Calculations on CdMgSe2 in Cm with optB88-vdW (remark: doubtful: it includes the strain energy of another functional's geometry) yield a mixing energy relative to CdSe and MgSe in the F-43m structure of 1.823 meV/atom.